When the band of the O-H stretch of weakly hydrogen-bonded OH bonded to Si (the higher in wavenumber of 2 such; 2 modes per cell) at the reacting site before the step O-H* + SiMe3(NC4H8) → O-SiMe2(NC4H8)* + CH4 on (101) surface of α-cristobalite SiO₂ with 4.9 Q³ silanols/nm² (supercell cross-section 1.6 nm²) is calculated with rev-vdW-DF2 (remark: not checked against measurements), the IR band intensity per simulation cell (electric field along the surface normal) is 5.5 km/mol.
When Ti-site La (La_Ti) in TiN [Fm3̄m] is calculated with PBEsol on r2SCAN geometries (remark: not checked against measurements), the dissolution energy of La with elemental bulk La and Ti as reference states is 5.01 eV.
We ran r²SCAN on an O atom (bonded to 1 In and 2 Zn; 3.44 Å from the defect) at interstitial H (charge -1; as a hydroxyl; nearest metals Ga at 2.6 Å, Ga at 2.7 Å, In at 2.7 Å, In at 2.8 Å and In at 3.2 Å) in amorphous In-Ga-Zn oxide (In:Ga:Zn = 3:1:1) (remark: such values missed their lab check; a learned potential made the glass; metals trap two of the electrons, and in HSE06 such forms are almost never as stable as charge +1) and found that its ¹⁷O quadrupole coupling C_Q (eQV_zz/h) is 5.03 MHz and its EFG asymmetry parameter η is 0.45.
When the H interstitial near the amorphous SiO₂/monolayer MoS₂ interface (ML MoS₂, d = 0.4 Å from interface 1, coordinated by 1 O for q = +1 and by 1 S for q = -1) is calculated with TASK (remark: one site in one model; a metastable level in HSE06; includes a wider rearrangement of the stack; its depth differs with its charge; the same calculation in HSE06 missed its lab check), the thermodynamic charge transition level ε(+1/0) relative to the valence band maximum of monolayer MoS₂ is 1.32 eV.